ordered Sn0.125Ge0.625Si0.25 (P3m1), P3m1 configuration, 30% heteroatomic pairs; GFN1-xTB (tight binding); cell volume per atom: 24.5 Å^3/atom
SnAlS2F (P4/mmm); LDA; ΔE_f: -1.59 eV atom⁻¹